When an O atom (neighbours Zn at 1.96 Å (which has 4 O), Zn at 2.03 Å (4 O), In at 2.08 Å (3 O), Zn at 2.22 Å (5 O); 3.09 Å from the defect) at an O vacancy holding one H (charge +1; as H on metal; the missing O was bonded to 1 In, 1 Ga and 1 Zn; nearest metals In at 2.0 Å, Zn at 2.0 Å, Ga at 3.4 Å, In at 3.6 Å and Zn at 4.1 Å) in amorphous InGaZnO4 of low density (4.75 g/cm³) is calculated with r2SCAN ΔSCF (remark: not checked against measurements; a learned potential made the glass; without the cell's charged background, about 0.2 eV higher per unit of positive charge), the core-level O 1s binding-energy shift (relative to its element's mean in the defect-free film) is 0.28 eV. When a C–Hf defect pair (C_Si–Hf_Si) in α-quartz silicon dioxide [No. 154] (charge 0, atom: O with 1 C at 1.36 Å and 1 Hf at 1.96 Å, 1.4 Å from the defect) is calculated with PBEsol ΔSCF on r2SCAN geometries (remark: such values missed their lab check), the core-level O 1s binding-energy shift (relative to the perfect crystal) is -0.40 eV.